Calculations on SrPd [Pm-3m, cubic] with r²SCAN+rVV10 yield a crystallographic density D_x of 6.48 g cm⁻³, an E_hull (compound itself excluded from the hull) of 65 meV/atom, a cohesive energy (E_coh) of 3.71 eV per atom and a total DOS at the Fermi energy of 0.31 per eV per atom.